Calculated properties

At the HISS level, interstitial H at the interfaces of Si3N4 on both polar surfaces of GaN (0.2 Å into the amorphous Si3N4 from interface 2, the N face, (000-1), of GaN against Si3N4, bonded to 1 N at charge +1, bonded to 1 N at charge -1) (remark: one site in one model; the H stays a proton, with its electrons on the stack's own atoms; its depth differs with its charge; the same calculation in HSE06 missed its lab check) shows a thermodynamic charge transition level ε(+1/-1) referenced to the GaN valence band maximum of 3.14 eV.
At the DFT-HSE06 level, an O vacancy with added F near the interface of SiO2 on the polar faces of GaN (0.7 Å into the amorphous SiO2 from interface 1, the Ga face, (0001), of GaN against SiO2) (remark: one site in one model; one charge is only metastable; this method missed its lab check) shows a thermodynamic charge transition level ε(0/-1) referenced to the GaN valence band maximum of 3.51 eV.
According to DFT-r2SCAN, interstitial H near the interface of Al2O3 on GaN(0001) (3.7 Å into the amorphous Al2O3 from interface 1, the Ga face, (0001), of GaN against Al2O3, bonded to 1 O at charge +1, bonded to 2 Al at charge -1) (remark: one site in one model; one charge is only metastable; its depth differs with its charge; the same calculation in HSE06 missed its lab check) has a thermodynamic charge transition level ε(+1/0) referenced to the GaN valence band maximum of 3.85 eV.
According to DFT-r2SCAN, V_N near the Al0.25Ga0.75N/GaN(0001) interface, with the Al0.25Ga0.75N pseudomorphic (3.5 Å into the Al0.25Ga0.75N from interface 1, the Ga face, (0001), of GaN against Al0.25Ga0.75N, at a site bonded to 1 Al + 3 Ga) (remark: one site in one model; one charge is only metastable; the same calculation in HSE06 missed its lab check) has a thermodynamic charge transition level ε(+2/+1) referenced to the GaN valence band maximum of -0.02 eV, a thermodynamic charge transition level ε(+1/0) referenced to the GaN valence band maximum of 2.58 eV and a thermodynamic charge transition level ε(0/-1) referenced to the GaN valence band maximum of 2.83 eV.